Computed values

crystal & system & functional & remark & result \\
\hline
an O vacancy with added N near the interface of amorphous HfO2 on amorphous InGa3Zn2O8 & 1.4 Å into the amorphous InGa3Zn2O8 from interface 1 & HISS & one site in one model; the glass itself may hold the carrier; the defect moves or rebonds away from this site; a nearby site is lower; a lower state of another sort isn't counted; includes a wider rearrangement of the stack; an unsure charge correction; the same calculation in HSE06 missed its lab check & +3/+1 trap level above the valence band edge of amorphous InGa3Zn2O8 3.36 eV \\
N on O's site with added H near the interface of amorphous Al2O3 on amorphous InGa3Zn2O8 & 6.3 Å into the amorphous InGa3Zn2O8 from interface 1 & r²SCAN & one site in one model; the glass itself may hold the carrier; the passivant doesn't stay bonded at the defect; includes a wider rearrangement of the stack; an unsure charge correction; the same calculation in HSE06 missed its lab check & +6/+5 trap level above the valence band edge of amorphous InGa3Zn2O8 0.62 eV; +5/0 trap level above the valence band edge of amorphous InGa3Zn2O8 1.70 eV; +4/0 trap level above the valence band edge of amorphous InGa3Zn2O8 1.69 eV \\